Compound, Space group, Case, Functional, Remark, Magnetic moment [μB per atom], measured
AuCuCe2O2S2, "P21/m, #11", lattice fixed to that of Ce2CuAgO2S2, PBEsol, -, 0.16, -
BaMn3O6, C2/m, -, PBE+U, -, 1.10, -
Ni5Fe, "Cmmm, #65", -, LDA, -, 0.94, -
AmRbO2F2, "R-3m, #166", "(11-20) biaxial strain, ε = +0.75%", HSE12s, -, 0.67, -
ludlockite Fe4PbAs10O22, -, "(001) biaxial strain, ε = -1%", HSE06, not the ground state, 0.54, -
VPrOSe2, "C2/m, #12", "(001) biaxial strain, ε = -1.5%", HSE06, -, 0.80, -
FeCoPd5, R3m, -, PBEsol, -, 0.94, -
Cs3RbRhO4, Cm, -, PBEsol, -, 0.33, -
OsCdF6, "R-3, #148", -, r2SCAN, -, 0.25, -
Mn2MgO4, "Fd-3m, #227", lattice fixed to that of MgNi2O4, r2SCAN, -, 1.14, "unstrained Mn2MgO4 (phase not stated): saturation moment per atom = 0.029 μB (4.2 K, approximate)"
Ce2CuRuSi2, P-4m2, -0.75% biaxial strain in the (001) plane, r2SCAN, -, 0.45, -
Ti2Co4GaAl, P4/mmm, -, LDA, -, 0.11, -